Simulation summary

compound; case; theory; remark; potential energy U, with U = 0 for the slab at rest and the projectile infinitely far away [eV]
Mo(110) + 0.5 ML O (3-fold hollow, 2×1); one impact of a neutral 50 eV Ar atom, incident at 55° from the normal, on a line that passes 1.28 Å from O 1.1 Å above the top and 1.56 Å from Mo at the top, slab at 0 K, at the moment of the greatest force on the projectile; DFT-r2SCAN; "not checked against measurements; one trajectory, not a mean"; 11.85